First-principles data

| formula | symmetry | system | method | remark | result |
|---|---|---|---|---|---|
| Ta2Zn2C | R-3m | - | SevenNet-l3i5 (machine-learned potential) | - | K0 127 GPa |
| InGa3Al4N8 | P3m1 | at 6 GPa | SevenNet-0 (machine-learned potential) | - | mean atomic volume 11.3 Å³ per atom |
| W3RuS4 | P-1 | - | MACE-MPA-0 (machine-learned potential) | without LO-TO splitting | highest phonon wavenumber at q = 0 (without LO–TO splitting) 372 1/cm |
| La3Y2LuO9 | P3m1 | under biaxial strain of -2.25% in the (10-10) plane, other dimensions fixed | HSE12s | - | calculated band gap 5.15 eV |
| Ti4IrAl5 | P4/mmm | - | MS1 | - | average DOS within approximately ±0.2 eV of the Fermi level 0.720 states/eV per atom |
| CoNi2AuIn2 | P-4m2 | - | DFT (PBEsol) | not the ground state | enthalpy of formation 0.07 eV/atom |
| Ca2AuC | Cmcm | - | DFT (r2SCAN) | - | D_calc 5.693 g/cm³; mean nearest-neighbor separation 2.643 Å; a-axis length 3.522 Å; cell parameter along the b axis 19.05 Å; lattice parameter c 5.029 Å; mean distance between the carbon site and the 6 closest atoms 2.562 Å |
| AgCu2GaTe4 | I-42m | +2% biaxial strain in the (001) plane | DFT (r2SCAN) | - | average DOS within approximately ±0.2 eV of the Fermi level 0.592 states/eV per atom; total energy per atom referenced to zero strain 3.099 meV/atom; ⟨σ∥⟩ (tension positive) 0.954 GPa |